Simulation summary

compound	case	functional	remark	result
heavily doped ZnSe (F-43m) with 3.12% substitution of Se by N ([N] = 6.9×10²⁰ cm⁻³)	periodic dopants in the neutral charge state, lattice vectors of the r2SCAN-relaxed undoped host, spin-orbit effects omitted	r2SCAN	not checked against measurements	VBM position above E_F 0.132 eV; ε_c − ε_F 1.841 eV
heavily doped SiGe (F-43m) with 1.56% substitution of Ge by Be ([Be] = 3.7×10²⁰ cm⁻³)	ordered alloy, periodic dopants in charge state q = 0, undoped lattice parameters from r2SCAN, w/o SOC	LAK on r2SCAN geometries	not checked against measurements	E_V − E_F (undoped host with the same number of holes in jellium) 0.289 eV
GaP:Cd (F-43m, [Cd] = 1.5×10²¹ cm⁻³, 6.25% of the Ga sublattice)	periodic dopants in the neutral charge state, lattice vectors of the r2SCAN-relaxed undoped host, spin-orbit effects omitted	r2SCAN	not checked against measurements	E_VBM − E_F (pristine host, rigid bands, equal hole concentration) 0.335 eV; DOS at the Fermi level in the rigid-band approximation (undoped host, same hole density) 7.3e+21 per eV per cm³
2H-WSe2 (P63/mmc) with Sb on 1% of the Se sites (3.2×10²⁰ cm⁻³)	bulk layered crystal, periodic array of neutral dopants, at the undoped r2SCAN+rVV10 lattice, no spin-orbit coupling	TASK on r2SCAN+rVV10 geometries	not checked against measurements; the sampled k-points may miss some valleys	VBM position above E_F 0.192 eV; ε_c − ε_F 1.555 eV